formula & space group & system & functional & formation energy [eV atom⁻¹] \\
\hline
BaCl6Cs4 & R-3c & - & DFT (r2SCAN) & -2.42 \\
LiSr2SiF & Pmma & - & HSEsol & -1.38 \\
AlTe3 & Ibam & - & r²SCAN+D4 & -0.18 \\
RbLuSe2 & R-3m & no spin & DFT (r2SCAN) & -1.96 \\
CMgSc2 & R-3m & - & DFT (r2SCAN) & -0.35 \\
orthorhombic NbO5P & Pnma & - & DFT (r2SCAN) & -2.69 \\
W3Sb2O12 & R32 & - & r²SCAN+U+rVV10 & -1.96 \\
Ca2O4Sn & Pbam & - & DFT (r2SCAN) & -2.73 \\
GaHf2Sb3 & P-4m2 & - & DFT (r2SCAN) & -0.51 \\
La3S2F2 & R-3m & - & DFT (r2SCAN) & -3.03 \\
Ag7Ga7MoS12Te4Zn & P1 & - & DFT (r2SCAN) & -0.49 \\
Cr3HfIn2Se16Ti2Tl4 & P-1 & - & DFT (r2SCAN) & -0.88 \\